Within scalar-relativistic CCSD(T), the Ar + Pt system (two neutral atoms in free space) (lowest electronic state found, relative to the separate atoms) (remark: not checked against measurements; lacks spin-orbit coupling, which matters here) is found to have an interaction energy (1.6 Å apart) of 8.727 eV, an interaction energy (1.8 Å apart) of 2.866 eV, an interaction energy (2 Å apart) of 0.728 eV, an interaction energy (2.2 Å apart) of 0.090 eV, an interaction energy (2.4 Å apart) of -0.004 eV and an interaction energy (2.6 Å apart) of 0.065 eV.
A Si self-interstitial (Si_i) in CaSi (space group Cmcm, no. 63) (in an open site, not as a dumbbell, lowest such form found) was studied in r2SCAN + dilute-defect thermodynamics (remark: not checked against measurements; uses lower magnetic states in which it wasn't relaxed), where its effective (Arrhenius) formation energy at 300 °C (stoichiometric crystal) equals 2.56 eV, its effective (Arrhenius) formation energy at 300 °C (0.2 at.% excess Ca) equals 3.97 eV and its effective (Arrhenius) formation energy at 300 °C (0.2 at.% excess Si) equals 1.40 eV.
one N atom replacing one O atom in amorphous In-Ga oxide (In:Ga atomic ratio 1:1) (at an O site originally bonded to Ga at 1.83 Å, In at 2.09 Å, In at 2.10 Å, Fermi level at the conduction band minimum, against ½N2 and ½O2) was studied in HSE06 (relaxed in HSE06) (remark: a learned potential made the glass; not checked against measurements, and a related check on crystals missed; one site in one model; includes a lasting rearrangement of the glass), where its formation energy (charge +1) equals 6.55 eV.
AlFI2 adsorbed on Al-terminated Al3Ta(110) was studied in r2SCAN+rVV10//rev-vdW-DF2 (remark: the same calculation in rev-vdW-DF2 missed its lab check on binding energies), where its harmonic free energy of adsorption at 10 Pa (200 °C) equals -1.45 eV, its harmonic free energy of adsorption at 10 Pa (300 °C) equals -1.18 eV and its harmonic free energy of adsorption at 10 Pa (400 °C) equals -0.90 eV.